DFT results

NpMoO₆H₂ in P1̄, no. 2 by r2SCAN+U -> net magnetization 0.30 μB/atom
Eu₃LiO₄ in Pnma, no. 62 by r2SCAN -> net magnetization 2.50 μB/atom
KAgReCl6 in P-31c by r2SCAN+rVV10 -> net magnetization 0.00 μB/atom
La₆AsO₁₂ in R3̄, no. 148 by r2SCAN -> net magnetization 0.05 μB/atom